| crystal | space group | case | method | remark | result |
|---|---|---|---|---|---|
| K2Li2HfS4 | C2/m | on the lattice of K2Li2HfSe4 | AM05 | doubtful | mh* (harmonic average over directions) 0.761 m_0 |
| Au5In2 | Cccm | - | PET-OMat-S (machine-learned potential) | without LO-TO splitting | maximum zone-center phonon frequency (no LO-TO splitting) 150 cm^-1 |
| LiSbF6 (lithium hexafluoroantimonate) | Fm-3m | - | PBEsol | - | ΔHf -2.6 eV per atom |
| C4H7BrINTe2 | Cc | - | HSE06 | - | computed smallest direct gap 2.782 eV; mh* (harmonic average over directions) 2.323 m_0 |
| InGa3Al3As7 | R3m | -2.25% biaxial strain in the (0001) plane | GFN1-xTB (tight binding) | - | atomic volume 22 Å3/atom |
| Mg2SnSiN4 | I-42m | - | PBEsol | - | atomic volume 12 Å3/atom |
| RuCo2Ni2 | C2/m | - | PET-OMat-S (machine-learned potential) | - | ΔHf 0.1 eV per atom |
| BaMgCu | P4/nmm | -1% biaxial strain in the (001) plane | r²SCAN | doubtful | strain-induced change in total energy 0.588 meV/atom |